Computed values

Compound & Case & Method & Remark & Quadrupole coupling C_Q of ¹⁷O [MHz] \\
\hline
underdense amorphous InGaZnO4 of density 5.53 g/cm³ & O atom (bonded to 1 In, 1 Ga and 1 Zn; 2.92 Å from the defect) at an O vacancy (charge +2; the missing O was bonded to 2 In, 1 Ga and 1 Zn; nearest metals Zn at 2.2 Å, In at 2.5 Å, In at 2.6 Å, Ga at 3.0 Å and Ga at 3.3 Å) & HSE06 on r2SCAN geometries & such values missed their lab check; a learned potential made the glass; includes a lasting rearrangement of the glass & 5.81 \\